Computed values

| Formula | Symmetry | System | Functional | Remark | Surface energy [J/m²] |
|---|---|---|---|---|---|
| Zn₃HgCdSe₅(1 0 0) surface | #44 | d_slab = 8.2 Å | SevenNet-l3i5 (machine-learned potential) | - | 0.27 |
| HgPbBaO₂Br₂(0 1 0) surface | #8 | d_slab = 6.2 Å | HISS+SOC | doubtful: it includes the strain energy of another functional's geometry | 0.34 |
| GaZn₂NO₂(1 0 0) surface | #36 | d_slab = 9.6 Å | GGA-PBEsol | - | 0.86 |
| Sc2Ir6B | Fm-3m | (111) surface, 18.4 Å film | r2SCAN meta-GGA | - | 2.59 |